tetragonal BaReF8 (P4/nmm, #129)
functional: r²SCAN shifted to the HSE06 gap
onset of direct absorption at 1 per μm: 3.32 eV
computed onset above band gap: 0.01 eV
onset of direct absorption at 10 per μm: 6.34 eV
direct absorption at 589 nm: 0.00 per μm
efficiency of an ideal solar cell 0.5 μm thick by direct absorption: 0.4 %

RbAgMgSe2 (Cmme)
functional: r²SCAN+rVV10 shifted to the HSE06 gap
onset of direct absorption at 1 per μm: 3.24 eV
computed onset above band gap: 0.41 eV
onset of direct absorption at 10 per μm: 3.82 eV
direct absorption at 589 nm: 0.00 per μm
efficiency of an ideal solar cell 0.5 μm thick by direct absorption: 2.5 %